Simulation summary

[DD-RSH-CAM] rhombohedral Bi2Se3 [R-3m], Si on Bi's site: nearest-neighbour Si–Se distance, charge state +1 = 2.29 Å, distance of the Si atom from the lattice site, charge +1 = 0.71 Å